Simulation summary

Crystal & Method & Remark & Result \\
\hline
a-Hf$_{0.5}$Y$_{0.5}$O$_{1.07}$N$_{0.46}$–GaN interface & r2SCAN with hybrid band edges & a learned potential made the glass & hole barrier -0.277 eV \\
InN(10$\bar{1}$0) [P6$_3$mc] on a ZnGeN$_2$(010) [Pna2$_1$] substrate & r2SCAN+rVV10 & - & work of separation 2.06 J/m²; shortest distance across 1.92 Å; interface dipole -0.68 eV \\
a-Nb$_{0.8}$Ti$_{0.2}$O$_{2.4}$–4H-SiC interface & r2SCAN with hybrid band edges & a learned potential made the glass & hole barrier 2.204 eV \\
P63cm YInO3(10-10) on F-43m ScPtSb(100) & r2SCAN+rVV10 with HSE06 band edges & - & valence offset (film less substrate) -3.35 eV; conduction offset (film less substrate) -0.55 eV \\